Compound  Symmetry  Case  Functional  Remark  Result
FeAgF4  Cmcm  -  r2SCAN+SOC  -  orbital moments (spins along [0.04 1 0], Fe) 0.014 μB; orbital moments (spins along c, Fe) 0.013 μB
Ag6Au2Al  C2/m  -  DFT (r2SCAN)  -  field gradient Vzz (Au) -3.42 ×10²¹ V/m²; field gradient's asymmetry (Au) 0.13; quadrupole coupling size (Au) 45.2 MHz; highest NQR line (Au) 22.7 MHz
OsBaO5  Imm2  189Os Mössbauer spectroscopy  DFT (r2SCAN)  -  quadrupole coupling (Os) 39.78 mm/s; field gradient Vzz (Os) 55.9 ×10²¹ V/m²; field gradient's asymmetry (Os) 0.05
HgMgLi2I6  R3  -  r2SCAN+rVV10  -  quadrupole coupling size (Hg) 450 MHz; highest NQR line (Hg) 225 MHz
V3Zn4  P21/m  -  DFT (r2SCAN)  -  energy above hull 93 meV/atom
Sn3Rh9Y3Si2  P-62m  hole-type charge carriers  r2SCAN+SOC  The undoped crystal's own electrons and holes change the coefficient by 10 μV/K or more up to 10²¹ per cm³ at 300 K, up to 10²¹ at 600 K and up to 10²¹ at 900 K, and the second set's often at heavier doping and lower temperature too. Those values, of which some even have their sign reversed, hang on the overlap, and on giving electrons and holes the same relaxation time. HSE06 gives these bands no gap  Seebeck coefficient at 300 K (doping 1e+18 per cm³) -6 μV/K; Seebeck coefficient at 300 K (doping 1e+19 per cm³) -6 μV/K; Seebeck coefficient at 300 K (doping 1e+21 per cm³) 6 μV/K
lead sulfide (100)/lithium orthoniobate (100) junction  -  -  r2SCAN+rVV10 with HSE06 band edges  this method missed its lab check  conduction offset (film less substrate) -2.45 eV
Ba2MgGe2O7  P-421m  holes  r2SCAN+SOC  The holes are so heavy that they may hop rather than move in bands, which the calculation assumes  highest power factor over relaxation time (600 K) 8.6 ×10¹⁰ W/(m K² s); highest power factor over relaxation time (900 K) 8.5 ×10¹⁰ W/(m K² s)
Fe2IrI8  Cm  -  r2SCAN+U+rVV10  -  field gradient Vzz (Ir) -1.17 ×10²¹ V/m²; field gradient's asymmetry (Ir) 0.95; quadrupole coupling size (Ir) 23.1 MHz; highest NQR line (Ir) 13.2 MHz
Al3AsTe3  Cm  -  r2SCAN+rVV10  -  rms displacement at 298 K (Al, a) 0.105 Å; rms displacement at 298 K (Al, b) 0.107 Å; rms displacement at 298 K (Al, c) 0.107 Å; rms displacement at 298 K (As, a) 0.094 Å; rms displacement at 298 K (As, b) 0.097 Å; rms displacement at 298 K (As, c) 0.097 Å
La7Ir2Te2  Imm2  -  DFT (r2SCAN)  -  field gradient Vzz (Ir) 24.8 ×10²¹ V/m²; field gradient's asymmetry (Ir) 0.57; quadrupole coupling size (Ir) 489 MHz; highest NQR line (Ir) 258 MHz
KPrF4  Pnma  -  DFT (r2SCAN)  -  electron Frohlich coupling 5.07; electron polaron binding 260 meV
CdCu2GeSe2S2  C2  cobalt atom occupying a copper lattice site (Co(Cu))  hybrid DFT (HSE06)  -  transition level above valence band (+1/0) 0.99 eV; transition level below conduction band (+1/0) 0.21 eV
BiPt4Ca  F-43m  -  DFT (r2SCAN)  -  field gradient Vzz (Pt) -23.6 ×10²¹ V/m²; field gradient's asymmetry (Pt) 0.00
Ir2TiScLa  I-4m2  193Ir Mössbauer spectroscopy  DFT (r2SCAN)  -  quadrupole splitting (Ir) -4.65 mm/s; field gradient Vzz (Ir) -29.9 ×10²¹ V/m²; field gradient's asymmetry (Ir) 0.24
SnCoFe2  F-43m  -  DFT (r2SCAN)  -  universal anisotropy index 2.4
Sc3Au2In  P-3m1  -  DFT (r2SCAN)  -  field gradient Vzz (Au) 1.63 ×10²¹ V/m²; field gradient's asymmetry (Au) 0.00; quadrupole coupling size (Au) 21.5 MHz; highest NQR line (Au) 10.8 MHz
AgBaTeF  P4/nmm  conduction electrons  r2SCAN+SOC  -  highest power factor over relaxation time (300 K) 5.9 ×10¹⁰ W/(m K² s)
cesium metavanadate  Pbcm  T = 300 K  DFT (r2SCAN)  -  frequency below which heat is carried (50%) 222 cm-1
Mg2TiIr2  Cmmm  193Ir Mössbauer spectrum  DFT (r2SCAN)  -  quadrupole splitting (Ir) 0.51 mm/s; field gradient Vzz (Ir) 3.30 ×10²¹ V/m²; field gradient's asymmetry (Ir) 0.16
CoNi2Pt  Pmm2  -  DFT (r2SCAN)  -  field gradient's asymmetry (Co) 0.19; field gradient Vzz (Pt) -11.1 ×10²¹ V/m²; field gradient's asymmetry (Pt) 0.78
Cr4BiRbO14  P21/c  interstitial chromium (Cr(i))  r2SCAN with HSE06 band edges  further charges may be stable  zero phonon line (electron capture at charge +4) 1.84 eV; relaxation energy (electron capture at charge +4) 0.57 eV; mean phonon energy (electron capture at charge +4) 65 meV; lower bound on the Huang Rhys factor (electron capture at charge +4) 8.8; classical barrier to nonradiative capture (electron capture at charge +4) 0.70 eV; emission peak if radiative (electron capture at charge +4) 1.27 eV
PbTe2  Pa-3  -  HSE06+SOC  -  undoped Seebeck coefficient with scattering by density of states (900 K) -4 μV/K
CuOF2  C2/m  -  r2SCAN+rVV10  -  calculated least direct gap 1.29 eV